Calculated properties

## monoclinic In3AlBP5 (space group Cm, No. 8)
rSCAN results
remark: doubtful: it includes the strain energy of another functional's geometry
mixing energy relative to In4BP5 and Al4BP5 in the Cm structure: 5.561 meV per atom